Computed values

Pb₂ZrTiO₆ (lead zirconate titanate 50/50) (R3m, no. 160), Mn_Zr
functional: DD-RSH-CAM
remark: less sure for a partly filled d or f shell; the carriers may be the host's own; a charge may not be stable; this method missed its lab check
transition level above valence band (-2/-3): 3.27 eV
transition level below conduction band (-2/-3): 1.15 eV

monoclinic arsenic(III) selenide (P2₁/c, no. 14), Rh_As, occupying 4e with 3 Se neighbours at an average 2.42 Å
functional: r²SCAN+rVV10 with HSE06 band edges
remark: less sure for a partly filled d or f shell; a charge may not be stable
transition level above valence band (-1/-3): 1.79 eV
transition level below conduction band (-1/-3): 0.21 eV